{"compound": "In at the Σ19 (116)[1-10] symmetric tilt grain boundary in bcc Mo", "system": "one solute atom per 0.61 nm²", "method": "RPBE", "remark": "only its sign in r2SCAN was checked against measurements", "Rice-Wang embrittlement energy per solute atom, signed negative for embrittlers and positive for cohesion enhancers, solute not redistributed after cleavage [eV]": -0.89}
{"compound": "Cu (fcc) sigma-9 (114)[1-10] symmetric tilt boundary containing In", "system": "area per solute atom of 1.08 nm²", "method": "PBEsol", "remark": "only its sign in r2SCAN was checked against measurements", "change in ideal work of separation per segregant atom, Rice-Wang thermodynamic model, segregant at its most favourable site on either fracture surface (negative if embrittling) [eV]": -0.69}